Calculated properties

Crystal	Symmetry	System	lab value	Method	Remark	Effective mass of electrons [m_0]
P₄SeO₇	P1̄	external pressure of 4 GPa	-	rev-vdW-DF2	doubtful	0.79
YGaI2Cl2	P-1	+1% biaxial strain in the (001) plane	-	DFT (r2SCAN)	doubtful	1.35
Al₃B₂Sb₅	I4̄m2	-	-	DFT (r2SCAN)	-	0.27
C8O4S2	Pnnm	-	-	r2SCAN+D3(BJ)	doubtful	2.72
CsScS₂	P6₃/mmc	-	-	hybrid DFT (HSE06)	-	0.52
C10H4F3NO2S	P21/c	at 4 GPa	-	rVV10	doubtful	6.49
SiCl₄	I4̄3m	-	-	DFT-LDA	-	3.96
Hg2Be3Se3Te2	Cm	-	-	DFT (PBEsol)	-	0.11
NaBiSTe	R3m	-	-	DFT (PBEsol)	-	0.16
alpha-cristobalite SiO2	P41212	-	SiO2 (amorphous): electron mass 0.5 m_e (film, tunnelling effective mass, thermally grown thin oxide, Fowler-Nordheim tunnelling)	MVS	-	0.55
YInTeSe	R3m	-	-	mTASK	-	0.70
hexagonal WO3	P6/mmm	-	WO3 (P21/c): electron mass 0.9 m_e (298 K, approximate value)	DFT (r2SCAN)	-	0.28
C4H6N4O3S2	P-1	-	-	HISS	-	2.68
C₆HI₂N₃O₆	C2	external pressure of 1.5 GPa	-	TASK	doubtful	3.57
Al₂Te₃	I4₁md	-	-	DFT (r2SCAN)	-	0.40
PbZn7O8	P3m1	+4.5% biaxial strain in the (0001) plane, other dimensions held	-	DFT (PBEsol)	-	0.53
BeCd5Se6	P3m1	-	-	DFT (r2SCAN)	-	0.12
BiSbTe₃	-	two-dimensional (2D) nanosheet, +1% uniaxial strain along the shortest lattice vector	-	DFT (PBEsol)	-	0.09
CaPb₂SnTe₃S	Pm	-	-	DFT (PBEsol)	doubtful	0.17
Ba4Au2BiP	Pmmm	-	-	TASK	-	0.15
N	Cmcm	external pressure of 1.5 GPa	-	HSE06+D3	-	1.74
C₃₂H₃₀O₈S₂	P1̄	external pressure of 1 GPa	-	DFT-LDA	doubtful: the k-points may have missed a band edge, or a crossing of bands	3.99
Ne	Im3̄m	+3% biaxial strain parallel to (001)	unstrained Ne (solid, Fm-3m): electron mass 0.5 m_e (from Wannier series of Xe impurity, impurity exciton spectra)	GLLB-SC	-	0.82
Be₂Zn₃S₅	R3m	external pressure of 10 GPa	-	hybrid DFT (HSE06)	-	0.39